CoNi3Si8 (P4/mmm), neutral Ni vacancy (site 1 of 2), 48-atom cell, from the pure elements by DFT-LDA -> E_form 2.67 eV
TiTa2NbCo8 (P3m1), neutral Co vacancy (site 3 of 4), 36-atom cell, from the pure elements by PET-OMat-S (machine-learned potential) -> E_form 1.82 eV